First-principles data

- trigonal Pt3Si2 (P-3m1, No. 164), keeping the Ir3Si2 lattice: HSE06 density of states within about 0.2 eV of the Fermi level 0.467 states/eV per atom
- rhombohedral Hf2SnN (R-3m, No. 166), keeping the Ti2SnN lattice: mBEEF density of states within about 0.2 eV of the Fermi level 0.394 states/eV per atom, mean Fermi velocity 6.836 10⁵ m/s